[transition-state theory on optB88-vdW//r2SCAN+rVV10] NH2-terminated α-cristobalite SiO2(101) (4.9 NH2/nm²), reaction N-H* + Hf(NEtMe)4 → N-Hf(NEtMe)3* + HNEtMe (Hf(NEtMe)4 = tetrakis(ethylmethylamido)hafnium), A = 1.63 nm², P = 10 Pa (remark: r2SCAN+rVV10 missed its lab check on sticking probabilities; the slab has a lower form; the surface is metastable, as it has a lower form): common logarithm of the net per-site reaction rate in s⁻¹ at 150 °C, competition from other reactions ignored = 2.9, common logarithm of the net per-site reaction rate in s⁻¹ at 250 °C, competition from other reactions ignored = 1.3, common logarithm of the net per-site reaction rate in s⁻¹ at 350 °C, competition from other reactions ignored = 0.2, common logarithm of the net per-site reaction rate in s⁻¹ at 450 °C, competition from other reactions ignored = -0.5
[transition-state theory on HSE06-D3(BJ)//r2SCAN+rVV10] amorphous HfO2 with 6.7 F per nm², reaction Ru(tmm)(CO)3 → Ru(tmm)(CO)2* + CO (Ru(tmm)(CO)3 = tricarbonyl(trimethylenemethane)ruthenium) at a full inhibitor layer of butanethiol (bound by BuSH + F* → C4H9S* + HF; 4.2 per nm²), 1.19 nm² cell, gas at 10 Pa (remark: not checked against measurements; a higher saddle may lie on the way; a surface atom is drawn up, over an unknown barrier; an unconfirmed saddle; one patch of a glass that a learned potential made; the slab has a lower form; with estimated vibrations): common logarithm of the net per-site reaction rate in s⁻¹ at 150 °C, competition from other reactions ignored = -30.9, common logarithm of the net per-site reaction rate in s⁻¹ at 250 °C, competition from other reactions ignored = -25.2, common logarithm of the net per-site reaction rate in s⁻¹ at 350 °C, competition from other reactions ignored = -21.3